First-principles data

formula, case, theory, remark, "min. d(C–Zr), adsorbate C to surface Zr [Å]", "min. d(Mg–O), adsorbate Mg to surface O [Å]", largest-magnitude change in Mg-C bond length on adsorption (signed) [Å], largest-magnitude change in C-C bond length on adsorption (signed) [Å], largest-magnitude change in C-H bond length on adsorption (signed) [Å]
"MgCp2 adsorbed on hydroxylated monoclinic ZrO2(-111), with 4.5 bridging OH per nm²", "molecular adsorption, coverage 0.75 nm⁻²", r²SCAN+rVV10, "partly dissociated, with a bond stretched by over 18%; a bond of the surface opens", 2.68, 2.00, 1.106, -0.031, 0.010